DFT results

[GGA-PBE] tetrataenite (NiFe), (101) facet, 4.1 Å thin film: ⟨dNN⟩ = 2.419 Å, extent of the slab's atomic coordinates along the surface normal = 2.169 Å, shortest interatomic distance d_min = 2.419 Å
[GGA-PBEsol] CoAl [R-3m], (11-20) surface, 5.4 Å film (remark: doubtful: it includes the strain energy of another functional's geometry): surface formation energy = 2.1 J/m^2
[GGA-PBEsol] tetragonal PbSiGe2 [P-4m2], neutral O_i, pure-element reservoirs, 32-atom supercell: formation energy E_f = -2.6 eV
[GGA-PBEsol] KLaTi2O6 [P4/mmm], Sr substituting for K, 1 in 4 (remark: doubtful: it includes the strain energy of another functional's geometry): ΔE_sub = -2.2 eV